crystal  system  functional  result
the first transition state in the aqueous cleavage of the Si-O bond of Si(OH)2-O in the ring Si(OH)2O(Si(OH)2O) (a cluster model of strained SiO2) by water  3 further explicit waters, in pure water, associative path; at this point: Si-O forms  ωB97M-V/SMD//B3LYP-D4  Wiberg bond index (WBI) for the Si-O bond to the departing group 0.61; IAO atomic charge at the Si centre 1.92 e; q_IAO(leaving O) -1.03 e; bond order (Wiberg) of the nascent Si–O bond 0.10
intermediate in the aqueous cleavage of the Si-O bond of Si(CH3)(OH)2-OSi(OH)3 (a cluster model of a low-k organosilicate) by H3PO4  3 further explicit waters, etchant at 1 mol/L, associative path; at this point: adduct  ωB97M-V/SMD//B3LYP-D4  Wiberg bond index (WBI) for the Si-O bond to the departing group 0.64; IAO atomic charge at the Si centre 1.78 e; q_IAO(leaving O) -1.01 e
second transition state in the aqueous cleavage of the Si-O bond of Si(OSi(OH)3)2F-OSi(OH)3 (a cluster model of SiO2) by HF2⁻  3 further explicit waters, etchant at 1 mol/L, associative path; at this point: H transfer  ωB97M-V/SMD//B3LYP-D4  Wiberg bond index (WBI) for the Si-O bond to the departing group 0.41; IAO atomic charge at the Si centre 1.98 e; q_IAO(leaving O) -0.91 e
the first transition state in the aqueous cleavage of the Si-O bond of Si(OH)2-O in the ring Si(OH)2O(Si(OH)2O) (a cluster model of strained SiO2) by HF  3 further explicit waters, etchant at 1 mol/L, associative path; at this point: Si-F forms and H transfer  ωB97M-V/SMD//B3LYP-D4  Wiberg bond index (WBI) for the Si-O bond to the departing group 0.62; IAO atomic charge at the Si centre 1.92 e; q_IAO(leaving O) -1.06 e; bond order (Wiberg) of the nascent Si–F bond 0.15
the third transition state in the aqueous cleavage of the Si-O bond of Si(OH)2-O in the ring Si(OH)2O(SiH2O) (a cluster model of strained SiO2) by water  3 further explicit waters, in pure water, associative path; at this point: Si-O breaks  ωB97M-V/SMD//B3LYP-D4  Wiberg bond index (WBI) for the Si-O bond to the departing group 0.24; IAO atomic charge at the Si centre 1.89 e; q_IAO(leaving O) -1.14 e
first transition state in the aqueous cleavage of the Si-O bond of Si(OH)3-OB(OH)2 (a cluster model of borosilicate glass) by F⁻  3 further explicit waters, etchant at 1 mol/L, associative path; at this point: Si-F forms  ωB97M-V/SMD//B3LYP-D4  Wiberg bond index (WBI) for the Si-O bond to the departing group 0.67; IAO atomic charge at the Si centre 1.92 e; q_IAO(leaving O) -0.88 e; bond order (Wiberg) of the nascent Si–F bond 0.24
first transition state in the aqueous cleavage of the Si-O bond of SiH(OH)2-OSiH3 (a cluster model of hydrogen silsesquioxane) by HF  3 further explicit waters, etchant at 1 mol/L, associative path; at this point: Si-F forms and H transfer  ωB97M-V/SMD//B3LYP-D4  Wiberg bond index (WBI) for the Si-O bond to the departing group 0.64; IAO atomic charge at the Si centre 1.66 e; q_IAO(leaving O) -1.04 e; bond order (Wiberg) of the nascent Si–F bond 0.21
second transition state in the aqueous cleavage of the Si-O bond of Si(CH2Cl)(OH)2-OSiH3 (a cluster model of a low-k film or a silane's monolayer) by water (helped by H3PO4)  3 further explicit waters, etchant at 1 mol/L, associative path; at this point: Si-O breaks and H transfer  ωB97M-V/SMD//B3LYP-D4  Wiberg bond index (WBI) for the Si-O bond to the departing group 0.38; IAO atomic charge at the Si centre 1.78 e; q_IAO(leaving O) -0.92 e
SiO2 model cluster Si(OH)2F-OSiH3 at the first transition state of its silicon–oxygen bond cleavage by HF in aqueous medium  3 further explicit waters, etchant at 1 mol/L, associative path; at this point: Si-F forms and 2 H transfers  ωB97M-V/SMD//B3LYP-D4  Wiberg bond index (WBI) for the Si-O bond to the departing group 0.72; IAO atomic charge at the Si centre 1.97 e; q_IAO(leaving O) -1.02 e; bond order (Wiberg) of the nascent Si–F bond 0.19
second transition state in the aqueous cleavage of the Si-O bond of Si(OH)3-OGe(OH)3 (a cluster model of SiGe's oxide) by acid hydrolysis with H3O⁺  3 further explicit waters, etchant at 1 mol/L, associative path; at this point: H transfer  ωB97M-V/SMD//B3LYP-D4  Wiberg bond index (WBI) for the Si-O bond to the departing group 0.38; IAO atomic charge at the Si centre 1.90 e; q_IAO(leaving O) -0.81 e
the first transition state in the aqueous cleavage of the Si-O bond of Si(OH)2F-OSi(OH)3 (a cluster model of SiO2) by acid hydrolysis with H3O⁺  3 further explicit waters, etchant at 1 mol/L, associative path; at this point: Si-O forms  ωB97M-V/SMD//B3LYP-D4  Wiberg bond index (WBI) for the Si-O bond to the departing group 0.70; IAO atomic charge at the Si centre 1.97 e; q_IAO(leaving O) -1.02 e; bond order (Wiberg) of the nascent Si–O bond 0.24
the first transition state in the aqueous cleavage of the Si-O bond of Si(OSiH3)2(CH3)-OSiH3 (a cluster model of a low-k organosilicate) by F⁻  3 further explicit waters, etchant at 1 mol/L, associative path; at this point: Si-F forms  ωB97M-V/SMD//B3LYP-D4  Wiberg bond index (WBI) for the Si-O bond to the departing group 0.62; IAO atomic charge at the Si centre 1.79 e; q_IAO(leaving O) -1.03 e; bond order (Wiberg) of the nascent Si–F bond 0.19
first transition state for hydrolysis of the Si-O bond of the SiO2 cluster model Si(OH)2F-OSiH3 in aqueous solution  3 further explicit waters, in pure water, associative path; at this point: Si-O forms  ωB97M-V/SMD//B3LYP-D4  Wiberg bond index (WBI) for the Si-O bond to the departing group 0.69; IAO atomic charge at the Si centre 1.94 e; q_IAO(leaving O) -1.03 e; bond order (Wiberg) of the nascent Si–O bond 0.23
the first intermediate in the aqueous cleavage of the Si-O bond of Si(OH)2-O in the ring Si(OH)2O(Si(OH)2O)3 (a cluster model of SiO2) by HF with H3O⁺  3 further explicit waters, etchant at 1 mol/L, its parts already together, associative path; at this point: adduct  ωB97M-V/SMD//B3LYP-D4  Wiberg bond index (WBI) for the Si-O bond to the departing group 0.67; IAO atomic charge at the Si centre 1.95 e; q_IAO(leaving O) -1.01 e; Si–F Wiberg index for the newly created bond 0.48
second intermediate in the aqueous cleavage of the Si-O bond of Si(OSiH3)2(OH)-OSiH3 (a cluster model of SiO2) by water (helped by ethylenediamine)  3 further explicit waters, etchant at 1 mol/L, associative path; at this point: adduct  ωB97M-V/SMD//B3LYP-D4  Wiberg bond index (WBI) for the Si-O bond to the departing group 0.54; IAO atomic charge at the Si centre 1.84 e; q_IAO(leaving O) -1.03 e
second intermediate in the aqueous cleavage of the Si-O bond of SiF3-OSi(OH)3 (a cluster model of SiO2) by OH⁻ with N(CH3)4⁺  3 further explicit waters, etchant at 1 mol/L, its parts already together, associative path; at this point: adduct  ωB97M-V/SMD//B3LYP-D4  Wiberg bond index (WBI) for the Si-O bond to the departing group 0.58; IAO atomic charge at the Si centre 1.94 e; q_IAO(leaving O) -1.04 e
first intermediate in the aqueous cleavage of the Si-O bond of Si(OH)3-OSi(OH)F2 (a cluster model of SiO2) by HF with H3O⁺  3 further explicit waters, etchant at 1 mol/L, its parts already together, associative path; at this point: adduct  ωB97M-V/SMD//B3LYP-D4  Wiberg bond index (WBI) for the Si-O bond to the departing group 0.64; IAO atomic charge at the Si centre 1.95 e; q_IAO(leaving O) -1.03 e; Si–F Wiberg index for the newly created bond 0.53
the second transition state in the aqueous cleavage of the Si-O bond of Si(CH3)2-O in the ring Si(CH3)2O(SiH2O)2 (a cluster model of a low-k organosilicate) by F⁻  3 further explicit waters, etchant at 1 mol/L, associative path; at this point: Si-O breaks  ωB97M-V/SMD//B3LYP-D4  Wiberg bond index (WBI) for the Si-O bond to the departing group 0.28; IAO atomic charge at the Si centre 1.71 e; q_IAO(leaving O) -1.02 e
Si(OH)F2-OSi(OH)3 cluster model of SiO2 at the second transition state of Si–O cleavage by HF(aq) with H3O⁺(aq)  3 further explicit waters, etchant at 1 mol/L, its parts already together, associative path; at this point: H transfer  ωB97M-V/SMD//B3LYP-D4  Wiberg bond index (WBI) for the Si-O bond to the departing group 0.40; IAO atomic charge at the Si centre 2.03 e; q_IAO(leaving O) -0.91 e
third transition state in the aqueous cleavage of the Si-O bond of Si(OH)2F-OH by HF2⁻  3 further explicit waters, etchant at 1 mol/L, associative path; at this point: Si-O breaks  ωB97M-V/SMD//B3LYP-D4  Wiberg bond index (WBI) for the Si-O bond to the departing group 0.26; IAO atomic charge at the Si centre 1.99 e; q_IAO(leaving O) -0.75 e
first transition state in the aqueous cleavage of the Si-O bond of Si(CH3)(OH)2-OH (a cluster model of a low-k organosilicate) by H3PO4  3 further explicit waters, etchant at 1 mol/L, associative path; at this point: Si-O forms and H transfer  ωB97M-V/SMD//B3LYP-D4  Wiberg bond index (WBI) for the Si-O bond to the departing group 0.71; IAO atomic charge at the Si centre 1.78 e; q_IAO(leaving O) -0.89 e; bond order (Wiberg) of the nascent Si–O bond 0.38
intermediate in the aqueous cleavage of the Si-O bond of Si(OH)3-OH by HF2⁻  no further explicit waters, etchant at 1 mol/L, associative path; at this point: adduct  ωB97M-V/SMD//B3LYP-D4  Wiberg bond index (WBI) for the Si-O bond to the departing group 0.69; IAO atomic charge at the Si centre 1.91 e; q_IAO(leaving O) -0.94 e; Si–F Wiberg index for the newly created bond 0.47
the second intermediate in the aqueous cleavage of the Si-O bond of Si(OH)2F-OSiH3 (a cluster model of SiO2) by water (helped by H2PO4⁻)  3 further explicit waters, etchant at 1 mol/L, associative path; at this point: adduct  ωB97M-V/SMD//B3LYP-D4  Wiberg bond index (WBI) for the Si-O bond to the departing group 0.50; IAO atomic charge at the Si centre 1.90 e; q_IAO(leaving O) -1.00 e
third intermediate in the aqueous cleavage of the Si-O bond of Si(OH)3-OSiH3 (a cluster model of SiO2) by H2F3⁻  3 further explicit waters, etchant at 1 mol/L, associative path; at this point: adduct  ωB97M-V/SMD//B3LYP-D4  Wiberg bond index (WBI) for the Si-O bond to the departing group 0.38; IAO atomic charge at the Si centre 1.92 e; q_IAO(leaving O) -0.86 e; Si–F Wiberg index for the newly created bond 0.52